formula & case & functional & remark & Δ[E$_{B}$(O 1s) − E$_{B}$(In 3d)] (mean binding energies, relative to crystalline In$_{2}$O$_{3}$) [eV] & change in the site-averaged binding-energy spacing ΔE$_{B}$(O 1s − Ga 2p) on going from crystalline β-Ga$_{2}$O$_{3}$ to the sample [eV] & Δ[E$_{B}$(O 1s) − E$_{B}$(Zn 2p)] (mean binding energies, relative to crystalline ZnO) [eV] \\
\hline
a-InGaZnO$_{4}$ at a low density of 5.53 g/cm³ & sample 8, generated by quenching, no defect introduced & r²SCAN ΔSCF & such values missed their lab check; a learned potential made the glass & 0.22 & -0.32 & -0.20 \\
amorphous 4:1:1 indium-gallium-zinc oxide & sample 2, generated by quenching, no defect introduced & LAK ΔSCF on r²SCAN geometries & such values missed their lab check; a learned potential made the glass & 0.14 & -0.27 & -0.42 \\